Q: What does ωB97M-V//ωB97X-D3(BJ) give for gaseous CuMe2 (name: dimethylcopper)?
A: The Cu 3d contribution to the orbital occupied by the extra electron at the optimized anion geometry is 61 %, the Cu 4s contribution to the orbital occupied by the extra electron at the optimized anion geometry is 25 %, the C 2p contribution to the orbital occupied by the extra electron at the optimized anion geometry is 13 % and the rms radius of the added electron's orbital at the anion equilibrium geometry is 1.3 Å.

Q: What does ωB97M-V//ωB97X-D3(BJ) give for gaseous CuClBr (name: bromochlorocopper)?
A: The Cu 3d contribution to the orbital occupied by the extra electron at the optimized anion geometry is 60 %, the Br 4p contribution to the orbital occupied by the extra electron at the optimized anion geometry is 24 %, the Cl 3p contribution to the orbital occupied by the extra electron at the optimized anion geometry is 16 % and the rms radius of the added electron's orbital at the anion equilibrium geometry is 1.7 Å.